First-principles data

Task: estimate the r²SCAN on HSE06 geometries result for magnesium substituting for aluminum next to magnesium substituting for aluminum in theta-aluminium oxide (charge 0, spin 1, on the Al site with 6 O at a mean 1.93 Å and the Al site with 6 O at a mean 1.93 Å, about Ci symmetry, nucleus: Al with 4 O at 1.73 to 1.82 Å, 1.82 Å from the atom with the most spin, mean of 2 alike).
Answer: quadrupole coupling constant C_Q(²⁷Al) 8.66 MHz and net spin within the atom's Voronoi cell -0.004 electrons

Task: estimate the DD-PBE0 on HSE06 geometries result for a vacant nitrogen site next to magnesium substituting for aluminum in aluminum nitride (charge -1, spin 1/2, about Cs symmetry, nucleus: Al with 3 N at 1.90 to 1.94 Å, 3.12 Å from the atom with the most spin, mean of 2 alike).
Answer: quadrupole coupling constant C_Q(²⁷Al) 5.44 MHz and net spin within the atom's Voronoi cell 0.134 electrons

Task: estimate the PBEsol on HSE06 geometries result for hydrogen in an interstitial position next to aluminum substituting for silicon in zircon-type ZrSiO₄ (charge +1, spin 1/2, about C1 symmetry, nucleus: Al with 4 O at 1.68 to 1.81 Å, part of the defect, 1.81 Å from the atom with the most spin).
Answer: quadrupole coupling constant C_Q(²⁷Al) -17.0 MHz and net spin within the atom's Voronoi cell -0.002 electrons

Task: estimate the r²SCAN on HSE06 geometries result for Al on Hf's site next to W on Hf's site in HfZrO4 [Pc] (polar orthorhombic phase, Hf and Zr in alternate (001) planes, charge 0, spin 1/2, about C1 symmetry, nucleus: Al with 6 O at 1.89 to 2.13 Å, part of the defect, 3.76 Å from the atom with the most spin) (remark: the sign means little, as η is near 1).
Answer: quadrupole coupling constant C_Q(²⁷Al) 2.72 MHz